We ran harmonic transition-state theory on rev-vdW-DF2 on the dissociation of adsorbed CHCHCHC into adsorbed CCHCHC and H on the N/Ti-terminated TiN(100) surface (remark: this method missed its lab check on barriers) and found that its log10 of the forward rate constant in s⁻¹ (200 °C) is -1.2, its log10 of the forward rate constant in s⁻¹ (300 °C) is 1.1, its log10 of the forward rate constant in s⁻¹ (400 °C) is 2.8 and its log10 of the backward rate constant in s⁻¹ (300 °C, per site at unit coverages) is 9.6.

When dissociation of H from adsorbed SiH$_3$OC(CH$_3$)(CHC(CH$_3$)(O)), leaving SiH$_2$OC(CH$_3$)(CHC(CH$_3$)(O))* with H* also adsorbed, on the Ni/Si-terminated (111) facet of NiSi is calculated with harmonic transition-state theory on RPBE//rev-vdW-DF2 (remark: a lower, chelated state may have been missed; the barrier may be too low, as DFT didn't follow the whole path), the log10 of the forward rate constant in s⁻¹ (200 °C) is 10.2, the log10 of the forward rate constant in s⁻¹ (300 °C) is 10.5 and the log10 of the forward rate constant in s⁻¹ (400 °C) is 10.8.

We ran harmonic transition-state theory on rev-vdW-DF2 on CH$_3$C(CH$_2$)OH* dissociation to CH$_2$C(CH$_2$)OH* + H* at the (111) surface of nickel (remark: this method missed its lab check on barriers) and found that its log10 of the forward rate constant in s⁻¹ (200 °C) is 7.1, its log10 of the forward rate constant in s⁻¹ (300 °C) is 8.1, its log10 of the forward rate constant in s⁻¹ (400 °C) is 8.8, its log10 of the backward rate constant in s⁻¹ (300 °C, per site at unit coverages) is 5.4 and its log10 of the reaction probability per collision from the gas (300 °C) is -0.2.

When the elementary step MoNBr$_2$* → MoNBr* + Br* on β-Mo$_2$N(001) (Mo/N termination) is calculated with harmonic transition-state theory on RPBE//rev-vdW-DF2 (remark: the saddle has no imaginary mode on a rigid slab; an earlier saddle may be higher), the log10 of the forward rate constant in s⁻¹ (200 °C) is 7.8, the log10 of the forward rate constant in s⁻¹ (300 °C) is 8.7, the log10 of the forward rate constant in s⁻¹ (400 °C) is 9.3 and the log10 of the backward rate constant in s⁻¹ (300 °C, per site at unit coverages) is 5.4.

We ran harmonic transition-state theory on r2SCAN+rVV10//rev-vdW-DF2 on the CH$_2$OH* fragmentation step giving CH$_2$* + OH* on an Mo(110) slab (remark: the same calculation in rev-vdW-DF2 missed its lab check on barriers) and found that its log10 of the forward rate constant in s⁻¹ (200 °C) is 11.3, its log10 of the forward rate constant in s⁻¹ (300 °C) is 11.6, its log10 of the forward rate constant in s⁻¹ (400 °C) is 11.8 and its log10 of the backward rate constant in s⁻¹ (300 °C, per site at unit coverages) is -5.9.

We ran harmonic transition-state theory on r2SCAN+rVV10//rev-vdW-DF2 on the surface reaction CCHCHCHCCHC(ads) + O(ads) → CCHCCHCHCC(ads) + OH(ads) on Ru(10$\bar{1}$1) (remark: the same calculation in rev-vdW-DF2 missed its lab check on barriers) and found that its log10 of the forward rate constant in s⁻¹ (200 °C, per site at unit coverages) is -5.2, its log10 of the forward rate constant in s⁻¹ (300 °C, per site at unit coverages) is -2.0, its log10 of the forward rate constant in s⁻¹ (400 °C, per site at unit coverages) is 0.2 and its log10 of the backward rate constant in s⁻¹ (300 °C, per site at unit coverages) is 3.1.

We ran harmonic transition-state theory on r2SCAN+rVV10//rev-vdW-DF2 on the reaction Pt(MeCp)(CH2)(CH3)2* → Pt(MeCp)(CH3)2* + CH2* on Si-terminated PtSi(011) (axes b < a < c) (remark: the same calculation in rev-vdW-DF2 missed its lab check on barriers; the barrier may be far too high, as the path may not begin at the reactant's lowest pose) and found that its log10 of the forward rate constant in s⁻¹ (200 °C) is -2.3, its log10 of the forward rate constant in s⁻¹ (300 °C) is 0.5, its log10 of the forward rate constant in s⁻¹ (400 °C) is 2.5 and its log10 of the backward rate constant in s⁻¹ (300 °C, per site at unit coverages) is -1.3.

When the reaction SiO* → O* + Si* on Si-terminated CoSi2(111) is calculated with harmonic transition-state theory on RPBE//rev-vdW-DF2, the log10 of the forward rate constant in s⁻¹ (200 °C) is 1.9, the log10 of the forward rate constant in s⁻¹ (300 °C) is 3.8, the log10 of the forward rate constant in s⁻¹ (400 °C) is 5.2, the log10 of the backward rate constant in s⁻¹ (300 °C, per site at unit coverages) is 8.6 and the log10 of the reaction probability per collision from the gas (300 °C) is 0.0.